First-principles data

Ag4IBr3 in Pmn2_1 by r²SCAN+rVV10 → Ag–Br nearest-neighbor distance 2.67 angstrom, Ag–I nearest-neighbor distance 2.78 angstrom
Mg3SnN in Pm-3m by DFT (r2SCAN) → Mg–N nearest-neighbor distance 2.18 angstrom, Mg–Sn nearest-neighbor distance 3.08 angstrom
MgPtAu2 in P4/mmm by DFT (r2SCAN) → shortest Au–Au distance 2.84 angstrom, Mg–Pt nearest-neighbor distance 2.84 angstrom
Cs2LiAsS4 in Cmc2_1 by r²SCAN+rVV10 → As–S nearest-neighbor distance 2.16 angstrom, Li–S nearest-neighbor distance 2.38 angstrom, Cs–S nearest-neighbor distance 3.47 angstrom
La2MoCrC3 in Cm by DFT (r2SCAN) → Cr–C nearest-neighbor distance 1.92 angstrom, Mo–C nearest-neighbor distance 2.07 angstrom, La–C nearest-neighbor distance 2.51 angstrom
Ag4Cl3F2 in C2/c by DFT (r2SCAN) → Ag–F nearest-neighbor distance 2.20 angstrom, Ag–Cl nearest-neighbor distance 2.50 angstrom
K2Pr2IrO7 in R-3c by DFT (r2SCAN) → Ir–O nearest-neighbor distance 1.93 angstrom, Pr–O nearest-neighbor distance 2.27 angstrom, K–O nearest-neighbor distance 2.68 angstrom
NbCuGa in P2_1/m by DFT (r2SCAN) → Cu–Ga nearest-neighbor distance 2.47 angstrom, Nb–Ga nearest-neighbor distance 2.74 angstrom
Ra2GdUO6 in Fm-3m by r²SCAN+U → U–O nearest-neighbor distance 2.15 angstrom, Gd–O nearest-neighbor distance 2.28 angstrom, Ra–O nearest-neighbor distance 3.14 angstrom
Sr3Ga2O5Cl2 in P2_12_12_1 by DFT (r2SCAN) → Ga–O nearest-neighbor distance 1.81 angstrom, Sr–O nearest-neighbor distance 2.42 angstrom, Sr–Cl nearest-neighbor distance 3.00 angstrom
Mn4Co11Ge5 in R-3m by DFT (r2SCAN) → shortest Co–Co distance 2.40 angstrom, Co–Ge nearest-neighbor distance 2.41 angstrom, Mn–Co nearest-neighbor distance 2.46 angstrom
NpSeF in P-6m2 by DFT (r2SCAN) → Np–F nearest-neighbor distance 2.40 angstrom, Np–Se nearest-neighbor distance 3.15 angstrom
YAg2Al5 in Immm by DFT (r2SCAN) → Ag–Al nearest-neighbor distance 2.54 angstrom, Y–Ag nearest-neighbor distance 3.13 angstrom
Fe2AlSi in Fm-3m by DFT (r2SCAN) → Fe–Al nearest-neighbor distance 2.40 angstrom, Fe–Si nearest-neighbor distance 2.40 angstrom
Ba4Nd4Zn3PtO15 in P6_3mc by DFT (r2SCAN) → Zn–O nearest-neighbor distance 1.92 angstrom, Pt–O nearest-neighbor distance 2.01 angstrom, Nd–O nearest-neighbor distance 2.33 angstrom, Ba–O nearest-neighbor distance 2.73 angstrom
Zr2TiIn2 in C2/m by DFT (r2SCAN) → Ti–In nearest-neighbor distance 2.95 angstrom, Zr–Ti nearest-neighbor distance 3.00 angstrom
Pt2Cu3Zn6 in P1 by DFT (r2SCAN) → Cu–Zn nearest-neighbor distance 2.56 angstrom, Pt–Zn nearest-neighbor distance 2.60 angstrom
Ca6PtAs2 in P-62m by r²SCAN+rVV10 → Ca–As nearest-neighbor distance 2.98 angstrom, Ca–Pt nearest-neighbor distance 2.98 angstrom
RbErBeSe3 in Cmcm by r²SCAN+rVV10 → Be–Se nearest-neighbor distance 2.22 angstrom, Er–Se nearest-neighbor distance 2.78 angstrom, Rb–Se nearest-neighbor distance 3.43 angstrom
MgHf2Nb in P4/mmm by DFT (r2SCAN) → Hf–Nb nearest-neighbor distance 2.91 angstrom, Mg–Hf nearest-neighbor distance 3.12 angstrom
CaMg2Ga6 in Immm by DFT (r2SCAN) → shortest Ga–Ga distance 2.52 angstrom, Mg–Ga nearest-neighbor distance 2.68 angstrom, Ca–Ga nearest-neighbor distance 3.11 angstrom
Ca2IrP2 in C2/m by DFT (r2SCAN) → shortest P–P distance 2.22 angstrom, Ir–P nearest-neighbor distance 2.27 angstrom, Ca–P nearest-neighbor distance 2.97 angstrom
Mg2Hg2SF6 in Fd-3m by DFT (r2SCAN) → Mg–F nearest-neighbor distance 2.02 angstrom, Hg–S nearest-neighbor distance 2.32 angstrom
Pt2Zn3Al in Fd-3m by DFT (r2SCAN) → Pt–Zn nearest-neighbor distance 2.53 angstrom, Pt–Al nearest-neighbor distance 2.54 angstrom